Mg impurity at the coincidence interface of (111)-oriented Cu and (110)-oriented W, one solute atom per 1.11 nm², matched at 10:8 surface cells, rotated by 5.3°, W strained by -0.3% and -2.3%; PBEsol (remark: not checked against measurements; an idealized interface, with no sites tried inside the W); segregation energy from a substitutional site in bulk Cu (negative if bound) (most stable site): -0.10 eV
Ru at the Σ17(410)[001] STGB in fcc Cu, one solute atom per 0.79 nm²; PBEsol (remark: the same calculation in r2SCAN missed its lab check); segregation energy from a substitutional site in bulk Cu (negative if bound) (most stable site): -0.21 eV
bismuth at the coincidence-site-lattice interface between copper (111) and tantalum-terminated rock-salt TaN(111), substituting on the most compressed Cu site, one solute atom per 0.72 nm², matched at 13:9 surface cells, rotated by 13.9°, TaN strained by -2.3% and -2.3%; r2SCAN (remark: not checked against measurements; an idealized interface, with no sites tried inside the TaN; the partner has distorted); segregation energy from a substitutional site in bulk Cu (negative if bound): 0.79 eV
F at the Cu(111)/TiN(111) coincidence interface with Ti-terminated TiN, one solute atom per 0.66 nm², matched at 4:3 surface cells, rotated by 30°, TiN strained by -2.4% and -2.4%; RPBE (remark: not checked against measurements; an idealized interface, with no sites tried inside the TiN); segregation energy from a substitutional site in bulk Cu (negative if bound) (most stable site): -1.45 eV